Computed values

| formula | symmetry | theory | result |
|---|---|---|---|
| Mg₂PtAu | P4/mmm, No. 123 | r2SCAN | volume-normalised absorption cross-section of a small spherical particle in water over 400–700 nm 14 μm²/μm³; volume-normalised absorption cross-section of a small spherical particle in water over 700–1350 nm 2.7 μm²/μm³ |
| Fe₄OF₇ | Cmc2₁, No. 36 | r2SCAN+U | magnetization 0.081 T |
| Ti2PdPt2 | P4/mbm | r2SCAN | shear modulus 40.8 GPa; Young's modulus E 114 GPa; ν 0.40; density ρ 12.3 g/cm3; bulk modulus 192 GPa; AU 6.2 |
| Sr2Ag3Sn2 | C2/m | r2SCAN | elastic stiffness constant C11 75.0 GPa; elastic stiffness constant C12 32.1 GPa; elastic stiffness constant C13 20.6 GPa; elastic stiffness constant C22 88.3 GPa; elastic stiffness constant C23 29.6 GPa; elastic stiffness constant C33 70.6 GPa |
| RhPtZn₂ | P4/mmm, No. 123 | r2SCAN | density of states at the Fermi level with spin-orbit coupling 0.26 per eV per atom; cohesive energy per atom with spin-orbit coupling (SOC) 3.88 eV per atom |
| KMn₅(SeO₃)₆ | C2/c, No. 15 | r2SCAN+U | cell volume per atom 14.6 Å³ per atom |
| Na₂Tl₂P₂S₆ | C2/m, No. 12 | r2SCAN+rVV10 | hole effective mass at 13° from the normal to the ab plane 0.41 m_0; hole eff. mass (b direction) 1.9 m_0; effective hole mass along a direction 13° from the a axis 3.5 m_0 |
| C₁₃H₈ClCuN₅O | P2₁/m, No. 11 | r2SCAN+rVV10 | Vzz(Cu) -7.70 ×10²¹ V/m²; EFG asymmetry parameter η at the Cu site 0.58; absolute value of the nuclear quadrupole coupling constant of copper 40.9 MHz; highest Cu NQR frequency 21.6 MHz; Vzz(O) -15.7 ×10²¹ V/m²; EFG asymmetry parameter η at the O site 0.15 |
| LaIrPdSb₂ | P4/nmm, No. 129 | r2SCAN | closest Ir–Sb contact distance 2.60 Å; closest Pd–Sb contact distance 2.71 Å; closest La–Pd contact distance 3.47 Å |
| BaSrCd₂F₈ | I4̄, No. 82 | r2SCAN | absolute value of the nuclear quadrupole coupling constant of strontium 12.2 MHz; highest Sr NQR frequency 2.04 MHz |
| AgMnSnTe3 | P21/m | r2SCAN+rVV10 | mean Ag Bader volume 20.9 Å³; mean Mn Bader volume 14.2 Å³; mean Sn Bader volume 25.1 Å³; mean Te Bader volume 34.9 Å³ |
| K₂Lu(CO₃)(PO₄) | P2₁/m, No. 11 | r2SCAN | electron effective mass for density of states calculations 0.59 m_0; electron effective density of states (Nc) at room temperature 1.1e+19 cm^-3; energy difference between the first and second conduction bands 1.19 eV; effective mass of holes 36 m_0; hole density-of-states effective mass 17 m_0; VB effective density of states at room temperature 1.7e+21 cm^-3 |
| Sc₄Ni₅Zn | P4/mmm, No. 123 | r2SCAN | Vzz(Zn) 0.50 ×10²¹ V/m²; EFG asymmetry parameter η at the Zn site 0.00; absolute value of the nuclear quadrupole coupling constant of zinc 1.48 MHz; highest Zn NQR frequency 0.443 MHz |
| Ba₂Pt₂Au | Immm, No. 71 | r2SCAN | unscreened Drude plasma frequency ħω_p 3.33 eV; unscreened plasma energy (minimum over polarisation directions) 1.99 eV; energy of the lowest plasmon mode 9.39 eV; solar absorptivity of the opaque material 54 %; daylight transmittance of a 10 nm film 41 %; spectral width of the hyperbolic regime 0.00 eV |
| La₆Bi₅Te | C2/m, No. 12 | r2SCAN+rVV10 | closest La–Bi contact distance 3.28 Å; closest La–Te contact distance 3.32 Å |
| HfRuAl | P6̄2m, No. 189 | r2SCAN | imaginary part of the interband dielectric function at 3 eV 18; imaginary part of the interband dielectric function at 5 eV 12 |